We ran ωB97M-V/SMD//B3LYP-D4 with no outer waters on the aqueous [LaF5]²⁻ ion (triangular bipyramid, multiplicity 1) and found that its lowest Wiberg bond order from La to F is 0.44 and its highest Wiberg bond order from La to F is 0.47. When aqueous [LaF5(OH)]³⁻ (octahedral, singlet) is calculated with ωB97M-V/SMD//B3LYP-D4 with no outer waters, the lowest Wiberg bond order from La to F is 0.41, the highest Wiberg bond order from La to F is 0.42 and the Wiberg bond order from La to hydroxide is 0.54.